Calculated properties

formula & case & functional & remark & result \\
\hline
OH-terminated amorphous HfO$_{2}$ (6.7 OH nm⁻²) & reaction O-H* + HfCp(NMe2)3 → O-Hf(C5H5)(NMe2)2* + HNMe2 (HfCp(NMe2)3 = (cyclopentadienyl)tris(dimethylamido)hafnium) at a full inhibitor layer of trichloro(propyl)silane (bound by Si(nPr)Cl3 + H* → SiC3H7Cl2* + HCl; 2.5 per nm²), less one molecule per cell,, surface cell area 1.19 nm², p = 10 Pa & transition-state theory on r²SCAN+rVV10 & not checked against measurements; a surface atom is drawn up, over an unknown barrier; from a constrained structure, not a true saddle; one patch of a glass that a learned potential made; the top may be a constrained point on the way into the layer; with estimated vibrations & Arrhenius activation energy E$_{a}$ with the adsorbed state as initial state, T = 250 °C 1.45 eV; log10 of the forward prefactor in s⁻¹ at 250 °C, with the adsorbed state as the initial state 8.1; log k (base 10, k in s⁻¹) for the surface reaction from the adsorbed state at 250 °C -5.9; log10 of the rate constant of the reverse reaction in s⁻¹ at 250 °C 5.6; decadic logarithm of the reaction probability per incident molecule at 250 °C -15.7 \\
clean (111) surface of copper & reaction Ru(tmm)(CO)3 → Ru(CO)3* + tmm* (Ru(tmm)(CO)3 = tricarbonyl(trimethylenemethane)ruthenium) at a full inhibitor layer of 2,2,6,6-tetramethyl-3,5-heptanedione (enol) (bound by Hthd → C11H19O2* + ½ H2; 1.3 per nm²), surface cell area 1.48 nm², p = 10 Pa & transition-state theory on optB88-vdW//r²SCAN+rVV10 & not checked against measurements; from a constrained structure, not a true saddle; the inhibitors move aside, over an unknown barrier; the top may be a constrained point on the way into the layer; with estimated vibrations & Arrhenius activation energy E$_{a}$ with the adsorbed state as initial state, T = 250 °C 1.03 eV; log k (base 10, k in s⁻¹) for the surface reaction from the adsorbed state at 250 °C 3.1; log10 of the rate constant of the reverse reaction in s⁻¹ at 250 °C -2.1; decadic logarithm of the reaction probability per incident molecule at 250 °C -11.7 \\
amorphous TiO2 with 4.1 OH per nm² & reaction O-H* + Ru(EtCp)2 → O-Ru(EtCp)* + EtCpH (Ru(EtCp)2 = bis(ethylcyclopentadienyl)ruthenium) at a full inhibitor layer of 3-hexyne (bound by hexyne + H* → C6H11*; 2.7 per nm²), less one molecule per cell,, 1.46 nm² cell, gas at 10 Pa & transition-state theory on rev-vdW-DF2//r²SCAN+rVV10 & not checked against measurements; an unconfirmed saddle; one patch of a glass that a learned potential made; with estimated vibrations & Arrhenius activation energy E$_{a}$ with the adsorbed state as initial state, T = 250 °C 2.16 eV; log k (base 10, k in s⁻¹) for the surface reaction from the adsorbed state at 250 °C -8.1; log10 of the rate constant of the reverse reaction in s⁻¹ at 250 °C 2.5; decadic logarithm of the reaction probability per incident molecule at 250 °C -18.3 \\
methylated amorphous SiO$_{2}$ with 2.8 Si-CH$_{3}$/nm² and 1.4 OH/nm² (model of SiOCH) & reaction O-H* + HfI4 → O-HfI3* + HI, surface cell area 1.45 nm², p = 10 Pa & transition-state theory on r²SCAN+rVV10 & this method missed its lab check on sticking probabilities; one patch of a glass that a learned potential made; the slab may have a lower form & Arrhenius activation energy E$_{a}$ with the adsorbed state as initial state, T = 250 °C 0.39 eV; log10 of the forward prefactor in s⁻¹ at 250 °C, with the adsorbed state as the initial state 12.5; log k (base 10, k in s⁻¹) for the surface reaction from the adsorbed state at 250 °C 8.8; log10 of the rate constant of the reverse reaction in s⁻¹ at 250 °C 7.9; decadic logarithm of the reaction probability per incident molecule at 250 °C -1.3 \\
clean (0001) surface of ruthenium & reaction RuCp2 → C10H9Ru* + H* (by C-H scission; RuCp2 = bis(cyclopentadienyl)ruthenium) at a full inhibitor layer of trimethoxy(propyl)silane (bound by Si(nPr)(OMe)3 → SiC6H15O3* + ½ H2; 1.9 per nm²), less one molecule per cell,, surface cell area 1.57 nm², p = 10 Pa & transition-state theory on optB88-vdW//r²SCAN+rVV10 & not checked against measurements; from a constrained structure, not a true saddle; the top may be a constrained point on the way into the layer; with estimated vibrations & Arrhenius activation energy E$_{a}$ with the adsorbed state as initial state, T = 250 °C 0.81 eV; log k (base 10, k in s⁻¹) for the surface reaction from the adsorbed state at 250 °C 4.2; log10 of the rate constant of the reverse reaction in s⁻¹ at 250 °C -0.9; decadic logarithm of the reaction probability per incident molecule at 250 °C -2.0 \\
clean (100) surface of TiN & reaction Mo(C6H6)2 → C12H11Mo* + H* (by C-H scission, on the surface's metal atoms) at a full inhibitor layer of aniline (bound by aniline → C6H6N* + ½ H2; 4.5 per nm²), surface cell area 1.78 nm², p = 10 Pa & transition-state theory on r²SCAN+rVV10 & not checked against measurements; a spectator ligand has slipped on or left its metal; with estimated vibrations & Arrhenius activation energy E$_{a}$ with the adsorbed state as initial state, T = 250 °C 4.04 eV; log10 of the forward prefactor in s⁻¹ at 250 °C, with the adsorbed state as the initial state 12.7; log k (base 10, k in s⁻¹) for the surface reaction from the adsorbed state at 250 °C -26.2 \\
amorphous Si$_{3}$N$_{4}$ surface with 4.3 NH$_{2}$ nm⁻² and 4.3 NH nm⁻² & reaction [C4H7O2]* + Ru(tmm)(CO)3 → [C4H7O2]Ru(tmm)(CO)2* + CO (Ru(tmm)(CO)3 = tricarbonyl(trimethylenemethane)ruthenium) at a full inhibitor layer of butanoic acid (bound by nPrCOOH + NH2* → C4H7O2* + NH3; 4.3 per nm²), less one molecule per cell,, surface cell area 1.16 nm², p = 10 Pa & transition-state theory on rev-vdW-DF2//r²SCAN+rVV10 & not checked against measurements; an unconfirmed saddle; its edge-sharing tetrahedra may be unusually reactive; one patch of a glass that a learned potential made; the slab has a lower form; with estimated vibrations & Arrhenius activation energy E$_{a}$ with the adsorbed state as initial state, T = 250 °C 2.18 eV; log k (base 10, k in s⁻¹) for the surface reaction from the adsorbed state at 250 °C -7.6; log10 of the rate constant of the reverse reaction in s⁻¹ at 250 °C 10.0; decadic logarithm of the reaction probability per incident molecule at 250 °C -21.0 \\
clean (110) surface of tungsten & reaction Hf(NEtMe)4 → C12H31HfN4* + H* (by C-H scission; Hf(NEtMe)4 = tetrakis(ethylmethylamido)hafnium) at a full inhibitor layer of ethanol (bound by EtOH → C2H5O* + ½ H2; 6.7 per nm²), surface cell area 1.48 nm², p = 10 Pa & transition-state theory on optB88-vdW//r²SCAN+rVV10 & not checked against measurements; an unconfirmed saddle; the inhibitors move aside, over an unknown barrier; with estimated vibrations & Arrhenius activation energy E$_{a}$ with the adsorbed state as initial state, T = 250 °C 2.50 eV; log k (base 10, k in s⁻¹) for the surface reaction from the adsorbed state at 250 °C -14.6; log10 of the rate constant of the reverse reaction in s⁻¹ at 250 °C 2.3; decadic logarithm of the reaction probability per incident molecule at 250 °C -26.5 \\
non-crystalline Al$_{2}$O$_{3}$ with 7.2 OH groups per square nanometre and Mo(NMe2)3 grafted onto O by amine elimination between Mo(NMe2)4 and a surface O-H group & reaction Mo(NMe2)3* + H2 → MoH(NMe2)2* + HNMe2, surface cell area 1.11 nm², p = 10 Pa & transition-state theory on HSE06-D3(BJ)//r²SCAN+rVV10 & not checked against measurements; a spin crossing wasn't calculated; a structure isn't fully relaxed; its electronic state is in doubt; one patch of a glass that a learned potential made; the path was followed in a higher electronic state; the precursor's own reaction is doubtful; the slab has a lower form & Arrhenius activation energy E$_{a}$ with the adsorbed state as initial state, T = 250 °C 0.71 eV; log k (base 10, k in s⁻¹) for the surface reaction from the adsorbed state at 250 °C 4.7 \\
clean (110) surface of molybdenum & reaction MoCl5 → MoCl4* + Cl* at a full inhibitor layer of trimethylamine (bound by NMe3 → C3H8N* + ½ H2; 3.3 per nm²), surface cell area 1.54 nm², p = 10 Pa & transition-state theory on rev-vdW-DF2//r²SCAN+rVV10 & not checked against measurements; the inhibitors move aside, over an unknown barrier; with estimated vibrations & Arrhenius activation energy E$_{a}$ with the adsorbed state as initial state, T = 400 °C 0.10 eV; log k (base 10, k in s⁻¹) for the surface reaction from the adsorbed state at 400 °C 12.5; log10 of the rate constant of the reverse reaction in s⁻¹ at 400 °C 11.0; log10(forward TOF / s⁻¹) at 400 °C, without the back reaction 4.1 \\